- Cs2SiGeH6 (Pm, monoclinic): SCAN+rVV10 electron band mass 0.71 m_e
- Be2HF3 (C2, monoclinic): DFT-PBEsol electron band mass 2.88 m_e
- CdMg3Se2STe (Cm): vdW-DF3-opt1 electron band mass 0.18 m_e
- HfSi2GeO8 (Cmm2, orthorhombic): GAM electron band mass 0.46 m_e
- Mg3Cd2HgSe6 (P3m1, trigonal): DFT-r2SCAN electron band mass 0.14 m_e
- KNbTe2 (P-6m2, hexagonal): DFT-r2SCAN (remark: doubtful) electron band mass 0.50 m_e
- SrH2SnO2BrCl (Cm, monoclinic): DFT-PBEsol electron band mass 0.67 m_e
- Cs3SeO4F (P-43m, cubic): DFT-PBEsol electron band mass 0.57 m_e
- InAl4As3P2 (Imm2, orthorhombic): WC electron band mass 0.38 m_e
- ordered Sn0.375Si0.625 (I-42m, tetragonal): DFT-r2SCAN electron band mass 0.26 m_e
- MoCdInF6 (P312): HISS electron band mass 0.63 m_e
- Rb2PdClF2Br (Amm2, orthorhombic): DFT-r2SCAN (remark: doubtful) electron band mass 0.90 m_e